Computed values

Formula  Space group  Theory  Bulk modulus [GPa]
intermetallic Mo₅Ir₄Ni  #123  PBEsol  320
SrAg4  I4/mmm  PET-OMAD-S (machine-learned potential)  59
vanadium molybdenum germanide V₂MoGe₂  #127  PBEsol  195
PtSnS  Pca21  SevenNet-0 (machine-learned potential)  121